Simulation summary

r²SCAN (our DFT code, on VASP's structure, spin orbit: False) predicts that the P-on-Si defect in atomic layer 2 (site 4, next to 4 Si atoms) of the Si/amorphous Pt0.50Si0.50 junction, sample 2 has a bulk-to-site segregation energy of -0.93 eV and an electron SBH shift of -0.404 eV.